Simulation summary

We ran HISS on a Ga vacancy near the interface of SiO2 on the polar faces of GaN (3.3 Å into the GaN from interface 1, the Ga face, (0001), of GaN against SiO2) (remark: one site in one model; the defect moves or rebonds away from this site; the same calculation in HSE06 missed its lab check) and found that its transition level above valence band of GaN (+4/+3) is 0.20 eV, its transition level above valence band of GaN (+3/+2) is 1.08 eV, its transition level above valence band of GaN (+3/0) is 0.95 eV and its transition level above valence band of GaN (+2/0) is 0.88 eV.